compound, symmetry, system, functional, calculated band gap [eV], measured
palladium nickel telluride PdNiTe4, No. 10, +6.75% shear strain between [001] and [010], HSE06+D3(BJ), 0.00, -
Pt3 S3 Se5 Ti1, No. 6, -, HSE06+D3(BJ), 0.22, -
scandium gallium nitride ScGa2N3, No. 71, on the lattice of ScIn2N3, r2SCANh, 1.18, -
barium yttrium oxide BaY2O4, No. 63, on the lattice of BaLa2O4, SCAN+rVV10, 3.56, -
Cl2 I1 Na1, No. 15, +2% biaxial strain in the (001) plane, HSE06 hybrid DFT, 2.67, -
Ge1 N4 Si2, No. 227, at 5 GPa, DD-r2SCANH, 5.35, -
Sr2RuAgN, P4/mmm, -, r2SCAN meta-GGA, 0.00, -
ordered Ga2.5Al0.5NP2, No. 156, -1.6% biaxial strain in the (11-20) plane, LAK, 0.00, -
intermetallic Cs2K2BeBi2, No. 166, -, DFT (PBEsol), 0.50, -
Zr2ReRh, P4/mmm, on the lattice of Zr2FeRh, PBEsol+SOC, 0.00, -
cobalt silicide Co2Si, No. 225, -1% biaxial strain in the (001) plane, HSE06 hybrid DFT, 0.00, "unstrained Co2Si (Pnma): band gap 0 eV (metallic, no gap)"
zirconium cadmium carbide Zr2CdC, No. 194, -, HSE06 hybrid DFT, 0.00, -
potassium lithium titanium selenide K2Li2TiSe4, No. 21, -, HSE06 hybrid DFT, 2.70, -
Br6 Ge2 Sr1, No. 12, -, HSE06 hybrid DFT, 3.28, -
ordered Mg0.5Zn0.5Hf0.25Zr1.75, No. 107, +3% uniaxial strain along [001], r2SCAN+SOC, 0.00, -
Al1 Si1 Te3, No. 162, -, r2SCAN+SOC, 1.23, -